Calculated properties

Formula; Space group; System; Functional; Defect formation energy [eV]
HPbOBr; Pnma; neutral Pb vacancy, 32-atom cell, from the pure elements; r²SCAN; 4.95
hafnium carbide (HfC); P6₃mc; neutral interstitial H, 32-atom simulation cell, C-rich chemical potentials; GGA-PBE; 0.30
HfZrSe3Te; P3m1; neutral Se vacancy (site 3 of 3), 24-atom cell, from the pure elements; r2SCAN+D3(BJ); 4.14
BaSr₂Ti₂SnO₉; P3m1; neutral Ti-on-Sr antisite (site 1 of 2), 30 atoms per supercell, pure elements as reference; GGA-PBE; 2.74